Calculated properties

crystal	space group	case	method	remark	result
amorphous In-Ga-Zn-O (In:Ga:Zn = 1:1:4)	-	H atom (neighbours Ga at 1.77 Å (which has 3 O), Ga at 1.91 Å (3 O), Zn at 1.98 Å (4 O); nearest O at 2.75 and 2.80 Å) at an O vacancy holding two H (charge +2; as one H on metal and a hydroxyl; the missing O was bonded to 2 Ga and 1 Zn; nearest metals Ga at 1.8 Å, Zn at 1.9 Å, Ga at 2.0 Å, Ga at 3.2 Å and Ga at 3.4 Å)	HSE06 on r2SCAN geometries	such values missed their lab check, which had only other elements; a learned potential made the glass; the sign means little, as η is near 1	²H quadrupole coupling constant C_Q -0.043 MHz; electric field gradient asymmetry parameter 0.88
tetragonal (P42/nmc) ZrO2 with Ti on 3.12% of the cation sites	-	stress-free, one quasi-random Zr31TiO64 cell	HSE	not checked against measurements	average ion-clamped dielectric constant ε∞ 4.76
gaseous MoO2Cl2	-	10 Pa in 100 Pa of N2	unimolecular rate theory on PBE0-D3(BJ)	the same calculation in ωB97M-V missed its lab check on main-group rates	upper-limit log10 k_tot (k_tot in s⁻¹), single-step unimolecular dissociation, all channels, 100 °C -40.6; upper-limit log10 k_tot (k_tot in s⁻¹), single-step unimolecular dissociation, all channels, 200 °C -28.8; upper-limit log10 k_tot (k_tot in s⁻¹), single-step unimolecular dissociation, all channels, 300 °C -21.3; upper-limit log10 k_tot (k_tot in s⁻¹), single-step unimolecular dissociation, all channels, 400 °C -16.1
β-silicon nitride	-	C_i, charge -1, spin 1/2, about Cs symmetry	PBEsol on HSE06 geometries	-	total spin population on the C atoms 0.04 electrons; total spin population on the N atoms 0.88 electrons; total spin population on the Si atoms 0.08 electrons
chlorinated monoclinic HfO2(-111), with 9.2 Cl per nm²	-	reaction Hf* + Cl* + H(Me2amd)(g) → Hf(Me2amd)* + HCl(g) (Me2amd = N,N'-dimethylacetamidinate) at a top Hf atom (originally bonded to 4 O and 3 Cl), 1.31 nm² cell	HSE06-D3(BJ)//r2SCAN+rVV10	not checked against measurements; includes the strain of a crowded layer; may include a rearrangement of the surface	reaction energy of the ligand uptake step -0.73 eV
alpha-quartz SiO2	P3221	C on O's site next to interstitial H, charge 0, spin 1/2, about C1 symmetry, nucleus: O with 2 Si at 1.60 to 1.62 Å, 2.75 Å from the atom with the most spin	PBEsol on HSE06 geometries	-	¹⁷O Fermi contact term -10.3 MHz; A_dip(¹⁷O) (A∥ = A_iso + 2A_dip) -3.92 MHz; eQV_zz/h at the ¹⁷O nucleus -4.73 MHz; Voronoi atomic spin population ρ 0.025 electrons
amorphous Al2O3 with 7.2 OH/nm²	-	tetrakis(dimethylamido)molybdenum adsorbed on a full inhibitor layer of (dimethylamino)trimethylsilane (bound by SiMe3(NMe2) + H* → SiC3H9* + C2H7N; 2.7 per nm²), less one molecule per cell,, 1.11 nm² cell	rev-vdW-DF2//r2SCAN+rVV10	not checked against measurements; one patch of a glass that a learned potential made; the slab has a lower form	molecular adsorption energy, E(surface + molecule) − E(surface) − E(molecule) -0.77 eV
indium(III) nitride	P6_3mc, No. 186	glide on (0001) with slip vector 1/3[1-100], in the glide set, with 10×10²⁰ free holes per cm³	LDA on r2SCAN geometries	not checked against measurements	unstable stacking fault energy γ_usf with relaxation only normal to the slip plane 1421 mJ/m²; γ-surface energy at the full slip vector, atoms relaxed only perpendicular to the slip plane 67.1 mJ/m²
polar orthorhombic (Pca21) ZrO2 with Ca on 3.12% of the cation sites and compensating vacancies on 1.56% of the O sites	-	(111) film at -1% biaxial strain, one quasi-random Zr31CaO63 cell, uniform polarization reversal with oxygen crossing the cation planes, through Pbcm	r2SCAN+rVV10	-	mean anion shift relative to the cation sublattice 0.687 Å; effective charge of an anion over its travel -2.00 e
(20-21)[1-210] symmetric tilt grain boundary in hcp Re	-	-	RPBE	the same calculation in r2SCAN missed its lab check	EGB 0.908 J/m²
the gas-phase dissociation CH2NH2 → NH2 + CH2	-	parent molecule: aminomethyl radical	PBE0-D3(BJ)//ωB97X-D3(BJ)	not checked against measurements	bond cleavage energy at 0 K 4.37 eV
pristine (-111) facet of m-ZrO2	-	reacted SiHMe3 (split into C3H9Si (on O) and H (on Zr)), coverage 0.75 per nm²	r2SCAN on r2SCAN+rVV10 geometries	other products may be lower	adsorbate-induced vacuum level shift relative to the adsorbate-free surface -0.45 eV
Pd + Re system (two neutral atoms in free space)	-	lowest electronic state found, head-on collision, by centre-of-mass energy	scalar-relativistic ωB97M-V	not checked against measurements	distance of closest approach at 300 eV 0.958 Å; distance of closest approach at 1000 eV 0.729 Å; distance of closest approach at 3000 eV 0.537 Å
an isolated pair of neutral Sb and Cs atoms	-	lowest electronic state found, positive if the Cs end is positive	scalar-relativistic r2SCAN	-	dipole moment function μ(R) at R = 0.8 Å -1.01 D; dipole moment function μ(R) at R = 0.9 Å 0.83 D; dipole moment function μ(R) at R = 1 Å 1.71 D; dipole moment function μ(R) at R = 1.1 Å 2.98 D; dipole moment function μ(R) at R = 1.2 Å 3.93 D; dipole moment function μ(R) at R = 1.3 Å 4.50 D
zinc	P6_3/mmc, No. 194	mode I cleavage on (0001), cut between atomic planes 2.46 Å apart	r²SCAN	not checked against measurements	Griffith work of fracture after relaxation in a 1×1 in-plane cell (both fracture surfaces together) 0.709 J/m²; unrelaxed work of separation (both surfaces combined) 0.720 J/m²; ideal cleavage strength (rigid separation) 4.10 GPa; displacement jump at peak traction 0.45 Å; unrelaxed work of separation per bond broken 0.09 eV
Sr in place of Hf at the 180° domain wall on (100) in polar orthorhombic (Pca21) HfO2	-	with the tetragonal pattern kept and the polar layers in register, charge -2, defect at (0, 0, 0) of the non-polar parent's cell, one defect per 51 Å² of wall	PBEsol on r2SCAN+rVV10 geometries	not checked against measurements; the fixed cell favours places midway through a step; uncorrected for its images' field, which can attract the wall	defect–domain-wall binding energy (positive = attractive) 0.162 eV
amorphous In-Ga-Zn-O (In:Ga:Zn = 4:1:1)	-	O atom (bonded to 2 In, 1 Ga and 1 Zn at 2.05 to 2.23 Å), defect-free, quenched sample 4	HSE06 on r2SCAN geometries	such values missed their lab check; a learned potential made the glass	¹⁷O quadrupolar coupling constant C_Q 1.72 MHz
GaN, layered hexagonal, buckling suppressed by constraint, Sc dopant on 25% of cation sites	-	stress-free, one quasi-random Ga36Sc12N48 cell	r2SCAN+rVV10	-	lattice parameter a 3.414 Å; c 4.572 Å
rutile TiO2 with 1 Zn for Ti and 2 F for O in 8 formula units	-	lowest arrangement found, stress-free, space group C2/m, the ideal rutile cell's axes a ≤ b, single domain at 0 K and fixed strain	r2SCAN+rVV10 with PBEsol's Born charges and ε∞	this method missed its lab check; undoped rutile TiO2 comes out much too soft	static relative permittivity εr (lowest principal value) 45.1; middle eigenvalue of ε_static 106; maximum static dielectric eigenvalue ε_max 173
interstitial C at the asymmetric 22° grain boundary (10 -9 -1 7)/(5 -11 6 7) in hcp Ru	-	site ranked 63 of 101 from the most stable by a learned potential, 0.84 solute atoms per nm²	RPBE	not checked against measurements	segregation energy relative to the most stable bulk Ru site (negative = bound) -0.37 eV
amorphous In2O3	-	O atom (neighbours In at 2.09 Å (which has 4 O), In at 2.19 Å (5 O), In at 2.37 Å (6 O), In at 2.46 Å (6 O); 2.35 Å from the defect) at an O vacancy (charge +1; the missing O was bonded to 4 In; nearest metals In at 2.0 Å, In at 2.2 Å, In at 2.3 Å, In at 2.7 Å and In at 3.4 Å)	LAK on r2SCAN geometries	not checked against measurements; a learned potential made the glass; it may ionize in a larger cell; this form is never the stable one in HSE06	¹⁷O isotropic hyperfine coupling constant -37.4 MHz; ¹⁷O hyperfine coupling Axx (smallest-magnitude principal value) -28.7 MHz; intermediate-magnitude ¹⁷O A-tensor principal component -28.9 MHz; largest-magnitude principal value of the ¹⁷O hyperfine tensor -54.5 MHz
C96H54 model of a-C:H at 36 at% H	-	reaction C=C + HF → C(F)-CH of one molecule with one C=C bond, at one 1.37 Å bond picked for a low product, with the attacked C bonded to 1 H and 2 C, and the double bond's other C to 3 C at angles of 108° and 127° to the bond, at the transition state	r2SCAN+rVV10	the glass is a bond-switching model	Bader charge on the attacked C atom -0.04 e; Bader charge of the double bond's other C -0.16 e; net Bader charge on the reacting molecule's F -0.77 e; AIM charge on the hydrogen atom being transferred 0.36 e
a single Ir adatom on Ir(100)	-	-	RPBE	the same calculation in r2SCAN+rVV10 missed its lab check on barriers	hopping diffusion barrier E_hop along the lowest-barrier direction 1.069 eV; exchange diffusion barrier with a surface atom 0.530 eV
rupture of the Si–N linkage of Si(OH)3–NH2 (a molecular model of silicon nitride) on reaction with the F⁻ ion in water	-	3 further explicit waters, etchant at 1 mol/L, associative path	ωB97M-V/C-PCM//B3LYP-D4	this method missed its lab check; the change with temperature is unreliable; ωB97M-V's Si-N barriers are far below those from measured etch rates	log10 of the pseudo-first-order Eyring rate constant per bond in s⁻¹ at 80 °C and 1 mol/L etchant 5.0